Computed values

Task: estimate the r²SCAN result for Zn(IO<sub>3</sub>)<sub>2</sub> (P2<sub>1</sub>).
Answer: elastic tensor component C<sub>11</sub> 95.9 GPa, elastic tensor component C<sub>12</sub> 24.2 GPa, elastic tensor component C<sub>13</sub> 38.3 GPa, elastic tensor component C<sub>22</sub> 28.6 GPa, elastic tensor component C<sub>23</sub> 31.8 GPa and elastic tensor component C<sub>33</sub> 94.6 GPa

Q: What does HSE06 with spin–orbit coupling give for holes in Ag<sub>3</sub>SiF<sub>7</sub> (Cm) (remark: The holes are so heavy that they may hop rather than move in bands, which the calculation assumes)?
A: The Seebeck coefficient at 900 K and a carrier concentration of 1e+18 cm⁻³ is 834 μV K⁻¹, the Seebeck coefficient at 900 K and a carrier concentration of 1e+19 cm⁻³ is 636 μV K⁻¹, the Seebeck coefficient at 900 K and a carrier concentration of 1e+20 cm⁻³ is 437 μV K⁻¹ and the Seebeck coefficient at 900 K and a carrier concentration of 1e+21 cm⁻³ is 239 μV K⁻¹.

Task: estimate the r²SCAN result for Ca<sub>2</sub>MgF<sub>6</sub> (P4<sub>2</sub>/mnm) (300 K).
Answer: phonon frequency below which 50% of the heat is carried 81 1/cm and phonon frequency below which 90% of the heat is carried 247 1/cm

Q: What does r²SCAN give for BaCu<sub>2</sub>GeS<sub>4</sub> (P3<sub>1</sub>21) (remark: signs depend on the cell's orientation)?
A: The piezoelectric polarisation per unit strain, e<sub>11</sub> is 0.07 C/m2 and the piezoelectric polarisation per unit strain, e<sub>14</sub> is -0.04 C/m2.